formula & space group & system & theory & nearest-neighbor Ni-Sb distance (charge state 0) [Å] & nickel displacement from the lattice site in the 0 charge state [Å] & nearest-neighbor Ni-Sb distance (charge state -1) [Å] & nickel displacement from the lattice site in the -1 charge state [Å] \\
\hline
zinc-blende indium(III) antimonide & F$\bar{4}$3m & Ni$_{\mathrm{In}}$ & r2SCAN+rVV10 & 2.47 & 0.03 & 2.49 & 0.02 \\